Simulation summary

* Si(100)-(2×1) surface with one OH and one H per dimer and all OH groups aligned on one side of the row, reaction Si-H* + Ru(EtCp)2 → Si-Ru(EtCp)* + EtCpH (Ru(EtCp)2 = bis(ethylcyclopentadienyl)ruthenium) at a full inhibitor layer of (dimethylamino)trimethylsilane (bound by SiMe3(NMe2) + H* → SiC3H9* + C2H7N; 3.4 per nm²), less one molecule per cell,, 10 Pa gas pressure, 1.18 nm² cell: transition-state theory on r2SCAN+rVV10 (remark: not checked against measurements; with estimated vibrations) log10(r_net / s⁻¹) per site at 150 °C, competing reactions neglected -35.0, log10(r_net / s⁻¹) per site at 250 °C, competing reactions neglected -28.9, log10(r_net / s⁻¹) per site at 350 °C, competing reactions neglected -24.8
* interstitial Al in Si-rich a-SiN:H (13 at.% H), charge q = +1, average of all cells: HSE06 on r2SCAN geometries (remark: not checked against measurements; the glass is a bond-switching model) barrier for 10 Å migration out of its deepest site 3.32 eV
* P42/nmc tetragonal Hf0.5Zr0.5O2, Ca on 3.12% of cation sites, compensating O vacancies on 1.56% of O sites, coherent with the (111) plane of the polar phase at -2% biaxial strain, in its own most stable orientation, one SQS supercell (Zr16Hf15CaO63): DFT-LDA (remark: the same calculation in r2SCAN+rVV10 missed its lab check; the tetragonal cell is distorted, and is tetragonal only on average) average low-frequency dielectric constant at constant strain 27.3, clamped out-of-plane static dielectric constant, with the fourfold axis tilted about 55° from the normal 29.0, lowest principal clamped static permittivity ε^S 21.9, middle principal static relative permittivity at fixed strain 29.0, largest principal static dielectric constant at fixed strain 31.0
* amorphous InGaZnO4 with a low mass density of 4.75 g cm⁻³, Ga atom (neighbours O at 1.84, 1.84, 1.85 and 1.85 Å; nearest metal Ga at 2.88 Å; 5.58 Å from the defect) at an O vacancy (charge +1; the missing O was bonded to 1 In, 1 Ga and 2 Zn; nearest metals Zn at 2.1 Å, Ga at 2.2 Å, In at 2.4 Å, Zn at 2.9 Å and Zn at 2.9 Å): HSE06 on r2SCAN geometries (remark: not checked against measurements; a learned potential made the glass; this method's Ga and In couplings were 30 to 70% too small in two measured radicals; the isotropic part lacks core polarization; this form is never the stable one in HSE06) isotropic average Tr(A)/3 of the ⁶⁹Ga hyperfine tensor 70.4 MHz, smallest-magnitude principal value of the ⁶⁹Ga hyperfine tensor 67.2 MHz, ⁶⁹Ga hyperfine coupling A_yy (intermediate-magnitude principal value) 67.4 MHz, largest-magnitude principal value of the ⁶⁹Ga hyperfine tensor 76.7 MHz